Computed values

non-crystalline Ge-S-Si-Te (30 at.% S, 13 at.% Si and 13 at.% Te, balance Ge) was studied in r²SCAN+rVV10 (remark: a learned potential made the glass; this method failed its lab check; its conductivities tend to be low), where its κAF at 600 K equals 0.226 W/(m·K).

Within r²SCAN+rVV10, amorphous Hf40Si37Al23 oxide (remark: a learned potential made the glass) is found to have a material density of 5.45 g/cc.

a-Ca₇Zr₂Mg was studied in DFT-r2SCAN (remark: a learned potential made the glass; the alloy has partly unmixed), where its harmonic specific heat at 100 K equals 0.392 J/g·K, its harmonic specific heat at 150 K equals 0.451 J/g·K, its harmonic specific heat at 200 K equals 0.476 J/g·K, its harmonic specific heat at 250 K equals 0.488 J/g·K, its harmonic specific heat at 300 K equals 0.495 J/g·K and its harmonic specific heat at 400 K equals 0.502 J/g·K.

Ni on La's site in amorphous La2O3 (mean over sites) was studied in DFT-HSE06 (remark: this method missed its lab check; a learned potential made the glass), where its Et − EV, vertical transition -2 → -1 equals 2.07 eV and its vertical defect level below Ec, charge state -2 to -1 equals 2.68 eV.